Simulation summary

| Formula | Symmetry | Case | Method | Result |
|---|---|---|---|---|
| BiGaO4 | P2/c | - | r2SCAN | modulus of elasticity in shear 76 GPa; Young's modulus 199 GPa |
| orthorhombic strontium thulium oxide (SrTm₂O₄) | Pnma, #62 | - | r2SCAN | E_f -3.74 eV per atom |
| orthorhombic Sc₃Ag₄Al₄ intermetallic | Immm, #71 | - | r2SCAN | modulus of elasticity in shear 36 GPa; Young's modulus 97 GPa |
| Ta2Cr | I4/mmm | - | LDA | computed band gap 0.00 eV |
| cubic SrMg₁₆Al₁₂ intermetallic | I4̄3m, #217 | (310) slab | r2SCAN | specific surface energy 0.80 J m-2 |
| orthorhombic SrPd intermetallic | Cmcm, #63 | - | PBEsol | incompressibility 44 GPa |
| cubic ZrPbO₃ | Pm3̄m, #221 | - | HSE06 | E_f -2.48 eV per atom |
| Sc2MgCu3 | P4/mmm | - | r2SCAN | volume per atom 16.5 Å³ per atom |